DFT results

compound; system; theory; remark; log10 of the net rate per site in s⁻¹ at 150 °C, ignoring competing reactions; log10 of the net rate per site in s⁻¹ at 250 °C, ignoring competing reactions; log10 of the net rate per site in s⁻¹ at 350 °C, ignoring competing reactions
methylated a-SiO₂ (SiOCH model) with 2.8 Si-CH₃ and 1.4 OH per nm²; "reaction O-[C4H12NSi]* + Ru(acac)3 → O-Ru(acac)2* + [C4H12NSi]acac (Ru(acac)3 = tris(acetylacetonato)ruthenium) at a full inhibitor layer of bis(dimethylamino)dimethylsilane (bound by SiMe2(NMe2)2 + H* → SiC4H12N* + C2H7N; 0.7 per nm²), at a gas pressure of 10 Pa, in a 1.45 nm² simulation cell"; transition-state theory on rev-vdW-DF2//r²SCAN+rVV10; "not checked against measurements; a higher saddle may lie on the way; crowded by its periodic images; one patch of a glass that a learned potential made; the slab may have a lower form; with estimated vibrations"; -38.9; -32.4; -28.0